DFT results

| Compound | Space group | Case | Functional | Remark | Result |
|---|---|---|---|---|---|
| CaGa$_2$P$_2$ | P6$_3$/mmc | (0001) biaxial strain, ε = +1.6% | CHGNet 0.3.0 (machine-learned potential) | without LO-TO splitting | highest Γ-point phonon frequency 201 1/cm |
| Mg$_2$CdZnO$_4$ | P4mm | - | MACE-MPA-0 (machine-learned potential) | - | C44 57.98 GPa; Hill-averaged Poisson ratio 0.325; polycrystalline longitudinal sound velocity 5.823 km/s; transverse acoustic velocity v$_T$ in polycrystalline form 2.967 km/s; Debye temperature from elastic constants 443.7 K |
| ThCu$_2$Sn$_2$ | P4/nmm | (001) biaxial strain, ε = +2% | DFT-PBEsol | doubtful | average DOS within approximately ±0.2 eV of the Fermi level 0.352 states/eV per atom |
| ordered GeS$_{0.5}$Se$_{0.5}$ | Pmn2$_1$ | (010) biaxial strain, ε = -1.5% | rev-vdW-DF2 | - | lattice parameter along the a axis 3.728 Å; unit-cell parameter b 21.72 Å; cell parameter along the c axis 4.299 Å; density 4.891 g/cm3; average nearest-neighbor distance 2.496 Å; shortest bond length from Ge to its first coordination sphere 2.445 Å |
| wurtzite Si$_{0.5}$Ge$_{0.5}$ | - | - | rSCAN | - | calculated E$_g$^dir 0.762 eV |
| CsPt2Se3 | R-3m | - | DFT-r2SCAN | - | electron band mass 0.41 m_e |
| ScHfIr$_4$ | F$\bar{4}$3m | same cell size and shape as ScHfCo$_4$ | rev-vdW-DF2 | - | average DOS within approximately ±0.2 eV of the Fermi level 0.513 states/eV per atom |
| ScBAs2 | P3m1 | - | DFT (LDA) | - | calculated band gap E$_g$ 0.00 eV |